Al₄Cu₂Fe (R-3m) | PBEsol | formation energy: -0.28 eV atom⁻¹